Calculations on CoTi₃S₆ (No. 163) with r2SCAN yield a shear modulus of 54.5 GPa, a Young's modulus of 130 GPa, a Poisson ratio of 0.19, a density of 3.82 g/cm³, a hydrostatic bulk modulus of 69.8 GPa and a universal anisotropy index of 0.30.